First-principles data

| Formula | Space group | Case | Method | Remark | Result |
|---|---|---|---|---|---|
| kappa-AlF₃ | - | p-type carriers | r²SCAN with spin–orbit coupling | - | highest power factor over relaxation time (300 K) 20 ×10¹⁰ W/(m K² s); highest power factor over relaxation time (600 K) 32 ×10¹⁰ W/(m K² s); highest power factor over relaxation time (900 K) 38 ×10¹⁰ W/(m K² s) |
| SnAs₄Se₇ | P-3m1 | free carriers (electrons) | r²SCAN with spin–orbit coupling | The undoped crystal's own electrons and holes change the coefficient by 10 μV/K or more up to 10¹⁹ per cm³ at 600 K and up to 10¹⁹ at 900 K, and the second set's often at heavier doping and lower temperature too. Those values hang on the gap, and on giving electrons and holes the same relaxation time. r2SCAN usually makes a gap too narrow. HSE06 gives these bands a gap of 0.42 eV | highest power factor over relaxation time (with a coefficient of at least 100 microvolt per K, 300 K) 2.1 ×10¹⁰ W/(m K² s) |
| K5AuP2 | P63/mmc | holes | r²SCAN with spin–orbit coupling | The undoped crystal's own electrons and holes change the coefficient by 10 μV/K or more up to 10¹⁸ per cm³ at 600 K and up to 10¹⁹ at 900 K, and the second set's often at heavier doping and lower temperature too. Those values, of which some even have their sign reversed, hang on the gap, and on giving electrons and holes the same relaxation time. r2SCAN usually makes a gap too narrow. HSE06 gives these bands a gap of 1.23 eV | highest power factor over relaxation time (300 K) 17 ×10¹⁰ W/(m K² s); highest power factor over relaxation time (600 K) 16 ×10¹⁰ W/(m K² s); highest power factor over relaxation time (900 K) 16 ×10¹⁰ W/(m K² s) |
| SrBaGe | Pnma | free carriers (electrons) | r²SCAN with spin–orbit coupling | The undoped crystal's own electrons and holes change the coefficient by 10 μV/K or more up to 10¹⁸ per cm³ at 300 K, up to 10¹⁹ at 600 K and up to 10¹⁹ at 900 K, and the second set's often at heavier doping and lower temperature too. Those values hang on the gap, and on giving electrons and holes the same relaxation time. r2SCAN usually makes a gap too narrow. HSE06 gives these bands a gap of 0.36 eV | highest power factor over relaxation time (600 K) 7.7 ×10¹⁰ W/(m K² s); highest power factor over relaxation time (900 K) 15 ×10¹⁰ W/(m K² s) |